DFT results

AgIn [R-3m]
functional: PET-MAD-S 1.6 (machine-learned potential)
volume: 20.6 Å³ per atom

ordered InSe0.875S0.125 [Pm]
functional: PET-OMAD-S+D3(BJ) (machine-learned potential)
remark: without LO-TO splitting
highest zone-center phonon: 280 cm⁻¹